Calculated properties

When LaY₂Au₆ [Immm] is calculated with r2SCAN, the calculated bandgap energy is 0.00 eV.
We ran r2SCAN on NiPdAs [P4/nmm] and found that its number of 4p electrons per arsenic atom in filled states is 3.6 and its mean energy of the filled arsenic 4p states measured from the Fermi level is -5.28 eV.